First-principles data

Li16Cu8V7O32P (space group P1), element: Li by r2SCAN+U → avg. E_bind per Li atom 3.65 eV, average voltage for complete lithium deintercalation 3.65 V, volume change upon lithium uptake relative to the lithium-free structure 30.1 %, energy above competing phases after complete Li removal 67 meV atom⁻¹
VLi2O2F (space group Cmcm), element: Li by r2SCAN+U → avg. E_bind per Li atom 3.32 eV, average voltage for complete lithium deintercalation 3.32 V, volume change upon lithium uptake relative to the lithium-free structure 10.8 %, energy above competing phases after complete Li removal 161 meV atom⁻¹
CrMnLiO4 (space group P3_121), element: Li by r2SCAN+U → avg. E_bind per Li atom 4.88 eV, average voltage for complete lithium deintercalation 4.88 V, volume change upon lithium uptake relative to the lithium-free structure 2.9 %, energy above competing phases after complete Li removal 163 meV atom⁻¹, maximum strain on full Li extraction 1.2 %
Mn9Li3O16 (space group C2), element: Li by r2SCAN+U → avg. E_bind per Li atom 4.05 eV, average voltage for complete lithium deintercalation 4.05 V, volume change upon lithium uptake relative to the lithium-free structure 11.2 %, energy above competing phases after complete Li removal 102 meV atom⁻¹
FeLi2P4O12 (space group Pc), element: Li by HSE06 → avg. E_bind per Li atom 5.01 eV, average voltage for complete lithium deintercalation 5.01 V, volume change upon lithium uptake relative to the lithium-free structure 9.2 %, energy above competing phases after complete Li removal 118 meV atom⁻¹, theoretical band gap after complete Li removal 1.53 eV
VCuLi2O4 (space group Pc), element: Li by r2SCAN+U → avg. E_bind per Li atom 3.83 eV, average voltage for complete lithium deintercalation 3.83 V, volume change upon lithium uptake relative to the lithium-free structure 7.5 %, energy above competing phases after complete Li removal 130 meV atom⁻¹, cathode specific energy vs. Li metal 1068 Wh/kg
Mn2CoMg2LiO8 (space group P4_32_12), element: Li by r2SCAN+U → avg. E_bind per Li atom 4.78 eV, average voltage for complete lithium deintercalation 4.78 V, volume change upon lithium uptake relative to the lithium-free structure -0.3 %, energy above competing phases after complete Li removal 95 meV atom⁻¹, maximum strain on full Li extraction 0.3 %
CoLi2O2 (space group P-3m1), element: Li by r2SCAN+U → avg. E_bind per Li atom 3.05 eV, average voltage for complete lithium deintercalation 3.05 V, volume change upon lithium uptake relative to the lithium-free structure 36.0 %, energy above competing phases after complete Li removal 188 meV atom⁻¹, cathode specific energy vs. Li metal 1562 Wh/kg
Li9Fe6VP8O32 (space group Pm), element: Li by HSE06 → avg. E_bind per Li atom 3.79 eV, average voltage for complete lithium deintercalation 3.79 V, volume change upon lithium uptake relative to the lithium-free structure 4.0 %, energy above competing phases after complete Li removal 106 meV atom⁻¹, theoretical band gap after complete Li removal 0.73 eV
Li4Co2PO4F5 (space group Cmc2_1), element: Li by r2SCAN+U → avg. E_bind per Li atom 5.30 eV, average voltage for complete lithium deintercalation 5.30 V, volume change upon lithium uptake relative to the lithium-free structure 14.3 %, energy above competing phases after complete Li removal 336 meV atom⁻¹, cathode specific energy vs. Li metal 1692 Wh/kg
Mn2CoZnMgLiO8 (space group P4_3), element: Li by HSE06 → avg. E_bind per Li atom 4.86 eV, average voltage for complete lithium deintercalation 4.86 V, volume change upon lithium uptake relative to the lithium-free structure -0.2 %, theoretical band gap after complete Li removal 2.63 eV, maximum strain on full Li extraction 0.1 %
LiCuPO4 (space group Pnma), element: Li by HSE06 → avg. E_bind per Li atom 5.05 eV, average voltage for complete lithium deintercalation 5.05 V, volume change upon lithium uptake relative to the lithium-free structure -12.5 %, energy above competing phases after complete Li removal 203 meV atom⁻¹, theoretical band gap after complete Li removal 1.45 eV